Computed values

Calculations on Ti5Sb (space group Cmmm) with DFT-r2SCAN yield a modulus of rigidity of 51 GPa and an elastic modulus (E) of 132 GPa.
With DFT-r2SCAN, we obtain for Nd2PtSi2 (space group C2/m) a modulus of rigidity of 48 GPa and an elastic modulus (E) of 124 GPa.
Calculations on La2Pt7In12 (space group P-6) with DFT-r2SCAN yield a modulus of rigidity of 21 GPa and an elastic modulus (E) of 59 GPa.
With r2SCAN+rVV10, we obtain for RbIn (space group R-3m) a modulus of rigidity of 4 GPa and an elastic modulus (E) of 9 GPa.
Calculations on tetragonal thallium indium ditelluride (space group I4/mcm) with DFT-r2SCAN yield a modulus of rigidity of 13 GPa and an elastic modulus (E) of 33 GPa.
Calculations on SnTa3S6 (space group P63/mcm) with r2SCAN+rVV10 yield a modulus of rigidity of 49 GPa and an elastic modulus (E) of 119 GPa.
Calculations on Lu2Ir3Al (space group P6_3/mmc) with DFT-r2SCAN yield a modulus of rigidity of 79 GPa and an elastic modulus (E) of 209 GPa.
With r2SCAN+rVV10, we obtain for Y2Te3 (space group Fddd) a modulus of rigidity of 23 GPa and an elastic modulus (E) of 57 GPa.
Calculations on Ta2Mn3Ir (space group P6_3/mmc) with DFT-r2SCAN yield a modulus of rigidity of 112 GPa and an elastic modulus (E) of 276 GPa.
With r2SCAN+rVV10, we obtain for trigonal zirconium molybdate (space group P-31c) a modulus of rigidity of 18 GPa and an elastic modulus (E) of 46 GPa.
With r2SCAN+rVV10, we obtain for Na3CuSe2 (space group R-3c) a modulus of rigidity of 13 GPa and an elastic modulus (E) of 34 GPa.
Calculations on Li4Ag4In (space group I4/mmm) with DFT-r2SCAN yield a modulus of rigidity of 20 GPa and an elastic modulus (E) of 52 GPa.
Calculations on LiAg2PS4 (space group I-42m) with DFT-r2SCAN yield a modulus of rigidity of 14 GPa and an elastic modulus (E) of 38 GPa.
Calculations on Sr24Hf3WO32 (space group P4/mmm) with DFT-r2SCAN yield a modulus of rigidity of 58 GPa and an elastic modulus (E) of 144 GPa.
Calculations on Hf5Tl2C3 (space group R-3m) with DFT-r2SCAN yield a modulus of rigidity of 103 GPa and an elastic modulus (E) of 251 GPa.
With DFT-r2SCAN, we obtain for Ti2Al (space group P6_3/mmc) a modulus of rigidity of 76 GPa and an elastic modulus (E) of 188 GPa.
With r2SCAN+rVV10, we obtain for Sc7AsS5 (space group Cmcm) a modulus of rigidity of 57 GPa and an elastic modulus (E) of 146 GPa.
Calculations on Ni3In6Pb (space group Pmmn) with DFT-r2SCAN yield a modulus of rigidity of 28 GPa and an elastic modulus (E) of 75 GPa.
Calculations on Ni7Si3 (space group C2/m) with r2SCAN+rVV10 yield a modulus of rigidity of 80 GPa and an elastic modulus (E) of 213 GPa.
Calculations on Ba3Ir2O9 (space group R-3m) with DFT-r2SCAN yield a modulus of rigidity of 55 GPa and an elastic modulus (E) of 140 GPa.
Calculations on filled Ti2Ni-type Zr4Cu2O with r2SCAN+rVV10 yield a modulus of rigidity of 66 GPa and an elastic modulus (E) of 173 GPa.
Calculations on Cs2GeSe4 (space group C2/m) with r2SCAN+rVV10 yield a modulus of rigidity of 8 GPa and an elastic modulus (E) of 20 GPa.
With r2SCAN+rVV10, we obtain for Sc4In2O (space group I4/mmm) a modulus of rigidity of 44 GPa and an elastic modulus (E) of 113 GPa.
Calculations on LaCuSb2 (space group P4/nmm) with r2SCAN+rVV10 yield a modulus of rigidity of 31 GPa and an elastic modulus (E) of 82 GPa.